## Pt₂AgCu₄Al₃ (space group Cm), (010) surface, 8.4 Å thin film
GGA-PBE results
avg. NN distance r_NN: 2.511 Å
film thickness (nucleus to nucleus): 6.838 Å
minimum nearest-neighbour distance: 2.436 Å

## Hf₂Ni₂SiGe (space group P-4m2)
MACE-MPA-0 (machine-learned potential) results
mixing enthalpy with respect to F-43m HfNiSi and F-43m HfNiGe: 1.617 meV atom⁻¹

## Li₂NbOsO₆ (space group R-3)
GGA-PBEsol results
volume: 10 Å³ per atom

## Tl2O (space group R-3m), sheet, 1 layer
rVV10 results
ionisation energy: 5.0 eV

## Cu₅AuSn₂ (space group Amm2), neutral V_Au defect, supercell size: 32 atoms, reference: pure elements
r2SCAN meta-GGA results
defect formation energy: 0.4 eV

## ZrV₂ (space group I4₁/amd), Na_Zr defect, 1-in-8 doping, with +2.4% equibiaxial strain parallel to (001)
r2SCAN meta-GGA results
electronic density of states near the Fermi level (within about 0.4 eV): 1.436 states/eV per atom

## WGeSi (space group I4mm)
GGA-PBEsol results
remark: without LO-TO splitting
highest Γ-point phonon frequency: 373 cm⁻¹

## Ge₃Si₃N₈ (space group C2)
PBE+rVV10L results
calculated widest gap in the density of states around E_F: 2.952 eV
calculated highest occupied to lowest unoccupied eigenvalue gap: 2.952 eV